Task: estimate the r2SCAN+rVV10 result for a polar o-phase (Pca21) HfO2 (001) film with 6 layers of metal ions and vacuum on both sides (polar axis along c, 1×2 supercell (52 Å²) with 2 OH⁻ adsorbed on the positive surface and 2 H⁺ on the negative surface, 1 Be substituting for Hf and 1 oxygen vacancy, dopants in the outermost cation layer of the negative polar surface) (remark: this method missed its lab check; includes a lasting rearrangement of the host; the doped film is only metastable with the dopants in the middle).
Answer: segregation energy from the film's middle (negative if favorable) -2.148 eV per Be